* rhombohedral K3CO3F [R-3c], p-type conduction: r2SCAN with spin–orbit coupling (remark: The holes are so heavy that they may hop rather than move in bands, which the calculation assumes) Seebeck coefficient at 300 K (doping 1e+18 per cm³) 710 μV/K, Seebeck coefficient at 300 K (doping 1e+19 per cm³) 511 μV/K, Seebeck coefficient at 300 K (doping 1e+20 per cm³) 314 μV/K, Seebeck coefficient at 300 K (doping 1e+21 per cm³) 126 μV/K
* LaYZr2O7 [Imma], electrons: HSE06 with spin–orbit coupling highest power factor over relaxation time (300 K) 3.4 ×10¹⁰ W/(m K² s), highest power factor over relaxation time (600 K) 8.7 ×10¹⁰ W/(m K² s), highest power factor over relaxation time (900 K) 14 ×10¹⁰ W/(m K² s)
* trigonal Nb2MnBa3O9 [P-3m1], at 300 K: r2SCAN+U lattice thermal conductivity 3.6 W/(m K), isotopically pure lattice thermal conductivity 3.7 W/(m K), lattice thermal conductivity in 100 nm grains 2.9 W/(m K), lattice thermal diffusivity 1.5 mm²/s, isochoric heat capacity 2.43 MJ/(m³ K), heat capacity weighted anharmonic linewidth percent of frequency 2.9
* orthorhombic MnBa2As2 [Ibam]: r2SCAN+rVV10 highest mode slope 7.3 cm-1/GPa, highest mode Gruneisen parameter 1.48, least Gruneisen parameter of modes from 50 cm-1 0.4, bulk modulus 43 GPa